Simulation summary

Al-site W in α-Al<sub>2</sub>O<sub>3</sub> in R-3c, no. 167 (N↑ − N↓ equivalent to 0 μB at q = -3 and 1 μB at q = -4) was studied in HISS (remark: one charge is never the lowest (negative U); an unsure charge correction; one vibration describes it poorly; a lower state was found; from an extrapolated curve; such values missed their lab check), where its electron–phonon coupling strength (Huang–Rhys factor) in charge state -4, from the geometry of charge state -3 equals 57.
Within HISS, an O vacancy defect adjacent to Zn-site In in B4 OZn (overall spin moment 0 μB when the defect charge is +3, 1 μB when it is +2, metastable arrangement when it is +3) (remark: one charge is never the lowest (negative U); the pair isn't bound at some charges; one vibration describes it poorly; such values missed their lab check) is found to have an electron–phonon coupling strength (Huang–Rhys factor) in charge state +3, from the geometry of charge state +2 of 96, an effective mode energy in charge state +3, one-dimensional +3/+2 configuration coordinate of 10 meV, an electron–phonon coupling strength (Huang–Rhys factor) in charge state +2, from the geometry of charge state +3 of 86, an effective mode energy in charge state +2, one-dimensional +3/+2 configuration coordinate of 16 meV and a FWHM at 0 K of the luminescence from electron capture by a centre of charge +3 of 0.37 eV.
O-site C in A-type La<sub>2</sub>O<sub>3</sub> (overall spin moment 0 μB when the defect charge is +6, 1 μB when it is +5, metastable arrangement when it is +5) was studied in HISS (remark: it has rearranged away from the named sites; one charge is never the lowest (negative U); an unsure charge correction; one vibration describes it poorly; such values missed their lab check), where its electron–phonon coupling strength (Huang–Rhys factor) in charge state +6, from the geometry of charge state +5 equals 54, its effective mode energy in charge state +6, one-dimensional +6/+5 configuration coordinate equals 18 meV, its electron–phonon coupling strength (Huang–Rhys factor) in charge state +5, from the geometry of charge state +6 equals 54, its effective mode energy in charge state +5, one-dimensional +6/+5 configuration coordinate equals 19 meV and its FWHM at 0 K of the luminescence from electron capture by a centre of charge +6 equals 0.39 eV.
Within HISS, Cu at an interstitial site adjacent to O-site C in alpha-quartz O<sub>2</sub>Si (N↑ − N↓ equivalent to 1 μB at q = +2 and 2 μB at q = +1) (remark: may be a broken-symmetry spin state; the spin is unsure; one vibration describes it poorly; such values missed their lab check) is found to have an electron–phonon coupling strength (Huang–Rhys factor) in charge state +2, from the geometry of charge state +1 of 58, an effective mode energy in charge state +2, one-dimensional +2/+1 configuration coordinate of 16 meV, an electron–phonon coupling strength (Huang–Rhys factor) in charge state +1, from the geometry of charge state +2 of 71, an effective mode energy in charge state +1, one-dimensional +2/+1 configuration coordinate of 12 meV and a FWHM at 0 K of the luminescence from electron capture by a centre of charge +2 of 0.53 eV.
H at an interstitial site adjacent to As-site O in zincblende AsGa in F-43m, no. 216 (overall spin moment 1 μB when the defect charge is +1, 0 μB when it is 0, metastable arrangement when it is 0) was studied in HISS (remark: one charge is never the lowest (negative U); it has rearranged away from the named sites; one vibration describes it poorly; from an extrapolated curve; such values missed their lab check), where its electron–phonon coupling strength (Huang–Rhys factor) in charge state +1, from the geometry of charge state 0 equals 75.
Cu at an interstitial site adjacent to Hf-site La in m-HfO<sub>2</sub> (N↑ − N↓ equivalent to 1 μB at q = +1 and 0 μB at q = 0) was studied in HISS (remark: one vibration describes it poorly; such values missed their lab check), where its electron–phonon coupling strength (Huang–Rhys factor) in charge state +1, from the geometry of charge state 0 equals 74, its effective mode energy in charge state +1, one-dimensional +1/0 configuration coordinate equals 24 meV, its electron–phonon coupling strength (Huang–Rhys factor) in charge state 0, from the geometry of charge state +1 equals 72, its effective mode energy in charge state 0, one-dimensional +1/0 configuration coordinate equals 18 meV and its FWHM at 0 K of the luminescence from electron capture by a centre of charge +1 equals 0.45 eV.
Within HSE06, a Sb vacancy defect in cubic GaSb (N↑ − N↓ equivalent to 1 μB at q = 0 and 0 μB at q = -1) (remark: one charge is never the lowest (negative U); the same atoms are lower as another defect; one vibration describes it poorly; from an extrapolated curve; such values missed their lab check) is found to have an electron–phonon coupling strength (Huang–Rhys factor) in charge state 0, from the geometry of charge state -1 of 51.
O-site As in bixbyite In<sub>2</sub>O<sub>3</sub> (overall spin moment 0 μB when the defect charge is +5, 1 μB when it is +4, metastable arrangement when it is +5) was studied in DD-r2SCAN (remark: it has rearranged away from the named sites; one charge is never the lowest (negative U); an unsure charge correction; one vibration describes it poorly; such values missed their lab check), where its electron–phonon coupling strength (Huang–Rhys factor) in charge state +5, from the geometry of charge state +4 equals 44, its effective mode energy in charge state +5, one-dimensional +5/+4 configuration coordinate equals 37 meV and its effective mode energy in charge state +4, one-dimensional +5/+4 configuration coordinate equals 29 meV.
Zn-site Sb in zincblende TeZn (N↑ − N↓ equivalent to 0 μB at q = +1 and 1 μB at q = 0) was studied in DD-r2SCAN (remark: one vibration describes it poorly; such values missed their lab check), where its electron–phonon coupling strength (Huang–Rhys factor) in charge state +1, from the geometry of charge state 0 equals 72, its effective mode energy in charge state +1, one-dimensional +1/0 configuration coordinate equals 9 meV, its electron–phonon coupling strength (Huang–Rhys factor) in charge state 0, from the geometry of charge state +1 equals 120, its effective mode energy in charge state 0, one-dimensional +1/0 configuration coordinate equals 7 meV, its FWHM at 0 K of the luminescence from electron capture by a centre of charge +1 equals 0.16 eV and its emission FWHM at 0 K for hole capture in charge state 0 equals 0.09 eV.
Within DD-r2SCAN, interstitial O adjacent to interstitial O in GaInO<sub>4</sub>Zn in P2/m, no. 10 (cation-ordered structure, total magnetic moment 1 μB for q = +1 and 0 μB for q = 0) (remark: one charge is never the lowest (negative U); the pair isn't bound at some charges; one vibration describes it poorly; such values missed their lab check) is found to have an electron–phonon coupling strength (Huang–Rhys factor) in charge state +1, from the geometry of charge state 0 of 49, an effective mode energy in charge state +1, one-dimensional +1/0 configuration coordinate of 21 meV, an electron–phonon coupling strength (Huang–Rhys factor) in charge state 0, from the geometry of charge state +1 of 52, an effective mode energy in charge state 0, one-dimensional +1/0 configuration coordinate of 34 meV and a FWHM at 0 K of the luminescence from electron capture by a centre of charge +1 of 0.43 eV.